Calculated properties

the reaction AlCpI2* → AlCpI* + I* on Al-terminated Al3Ta(110) | rev-vdW-DF2 | TS Al···I distance (bond cleavage) 5.23 angstrom | magnitude of the imaginary frequency at the transition state in the rigid-slab approximation 18 cm^-1 | Q_ads^TS (Bader, net) -1.12 e | zero-point energy correction to the forward activation energy -0.01 eV
the gas-phase dissociative ionization e⁻ + RhCl4 → RhCl3⁺ + Cl + 2 e⁻ | PBE0-D3(BJ)//ωB97X-D3(BJ) (remark: not checked against measurements; a ground state's spin is unsure) | thermochemical onset at 0 K 11.86 eV
Ta2O5 (amorphous, 4.7 surface OH per nm²), surface Ta atom (bonded to 5 O; 3.6 Å below the surface's top heavy atom; one of 4 alike) | PBEsol ΔSCF on r2SCAN+rVV10 geometries (remark: its lab check passed, but had no case like this; one small patch, and a learned potential made the glass; the surface is metastable, as it has a lower form; its calibration, in a metal, may not carry over; less sure for a transition metal in a compound) | vacuum-referenced Ta 4f7/2 core-level binding energy calibrated against one experimental peak 30.37 eV
a-HfO2 with an OH site density of 6.7 sites/nm², bis(ethylcyclopentadienyl)ruthenium adsorbed on a full inhibitor layer of ethanol (bound by EtOH + OH* → C2H5O* + H2O; 5.9 per nm²), less one molecule per cell,, 1.19 nm² cell | transition-state theory on rev-vdW-DF2//r2SCAN+rVV10 (remark: not checked against measurements; one patch of a glass that a learned potential made; with estimated vibrations) | Arrhenius activation energy of molecular desorption at 250 °C 0.68 eV | log10(k_des/s⁻¹) for molecular desorption at 150 °C 10.2 | log10(k_des/s⁻¹) for molecular desorption at 250 °C 11.7 | log10(k_des/s⁻¹) for molecular desorption at 350 °C 12.8
amorphous 1:3:2 indium-gallium-zinc oxide, O atom (bonded to 1 In, 1 Ga and 1 Zn at 1.82 to 2.05 Å), defect-free, quenched sample 3 | r2SCAN with semicore states (remark: such values missed their lab check; a learned potential made the glass) | electric quadrupole coupling constant C_Q of the O-17 nucleus 4.56 MHz
Pca2₁ HfO2 with 3.12% V on cation sites and 1.56% N on anion sites, stress-free, one quasi-random Hf31VO63N cell, uniform polarization reversal with oxygen crossing the cation planes, through Pbcm | r2SCAN+rVV10 | volume per cation site (TS) 32.17 Å^3 | calculated bandgap (at the transition state) 2.52 eV
MoOCl4* + SiH3* -> MoOCl3* + SiH3Cl* on Si-terminated tetragonal MoSi2 (112) | harmonic transition-state theory on rev-vdW-DF2 (remark: this method missed its lab check on barriers; the path may rise further; only an estimate, as no saddle converged) | log10(k_rev/s⁻¹) at 300 °C, per site at unit coverages 5.6
SrTiO3 in the perovskite structure with 1 La and 1 N substituting for Sr and O, respectively, per 4 f.u., lowest arrangement found, stress-free, space group P1, pseudocubic axes a ≤ b ≤ c | LDA (remark: not checked against measurements) | a 3.835 angstrom | length of lattice vector b 3.838 angstrom | unit cell parameter c 3.917 angstrom | cell volume per formula unit 57.65 Å^3 | ⟨B–X–B⟩ angle (B = octahedral cation, X = bridging anion) 166.4 deg | maximum angular distortion of the unit cell from 90° 0.1 deg